First-principles data

At the PBEsol+DMFT level, tetragonal ordered CoGa₀.₇₅Al₀.₂₅ in P4/mmm shows a maximum long-time d-shell magnetic moment in the paramagnetic phase of 0.211 Bohr magnetons, a largest instantaneous d-shell moment m_inst of 1.369 Bohr magnetons and a QP mass enhancement of 1.474. At the r²SCAN+SOC level, the (10-10) face of hexagonal Ca₆PdBi₂ in P-62m (d_slab = 21.7 Å) (remark: doubtful: it includes the strain energy of another functional's geometry) shows a surface energy σ of 0.52 J/m^2. According to r²SCAN, a Se(P) center (site 1 of 3) in monoclinic Ga₄Al₂P₃As₃ in Pm (substituted fraction x = 1/6) has an a of 6.863 Å, a unit cell dimension b of 3.956 Å, a cell length c of 9.690 Å, a ⟨d⟩ from the doped site to its 4 NNs of 2.548 Å and a relative change in volume per atom of 1.808 %. At the GGA-PBEsol level, the (001) face of orthorhombic RuCoAl in Cmcm (d_slab = 8.5 Å) shows a surface energy σ of 2.08 J/m^2.